AgInS2 (Pna21), In on S's site, site 4a at 0.09 0.13 0.38, in the growth that favours it most by r²SCAN with HSE06 band edges (remark: further charges may be stable) → defect formation energy at the valence band maximum (q = +3) 0.65 eV, defect formation energy at the valence band maximum (q = +2) 1.52 eV, defect formation energy at the valence band maximum (q = +1) 1.65 eV, defect formation energy at the valence band maximum (q = 0) 3.08 eV, defect formation energy at the valence band maximum (q = -1) 4.77 eV
ScSiSe3 (R-3), Cl_Se, in the growth that favours it most by r²SCAN+rVV10 with HSE06 band edges → defect formation energy at the valence band maximum (q = +1) -0.24 eV, defect formation energy at the valence band maximum (q = -1) 3.28 eV